Simulation summary

Q: What does r²SCAN + SOC give for holes in Ca2Ti2SnO8 in C2/m?
A: The maximum PF/τ at 300 K is 21 ×10¹⁰ W/(m K² s), the maximum PF/τ at 600 K is 29 ×10¹⁰ W/(m K² s) and the maximum PF/τ at 900 K is 30 ×10¹⁰ W/(m K² s).

Q: What does r²SCAN + SOC give for conduction electrons in hexagonal Y<sub>2</sub>O<sub>2</sub>S?
A: The maximum PF/τ at 300 K is 6.8 ×10¹⁰ W/(m K² s), the maximum PF/τ at 600 K is 19 ×10¹⁰ W/(m K² s) and the maximum PF/τ at 900 K is 36 ×10¹⁰ W/(m K² s).